Calculated properties

According to ωB97X-D3(BJ), gaseous LaPhCl2 (name: dichloro(phenyl)lanthanum) has a La-C distance (center to ligand) of 2.431 Å, a La-Cl distance (center to ligand) of 2.608 Å, a smallest C-La-Cl angle of 114 degrees, a largest C-La-Cl angle of 116 degrees and a Cl-La-Cl angle of 121 degrees.